Simulation summary

| Compound | Space group | Method | Result |
|---|---|---|---|
| Pt6RhSc | No. 123 | r²SCAN | saturation magnetic polarisation Js 0.22 T; spin polarization of the density of states at the Fermi level -29 % |
| Cl8HgNpTl2 | No. 10 | r2SCAN+U | saturation magnetic polarisation Js 0.086 T |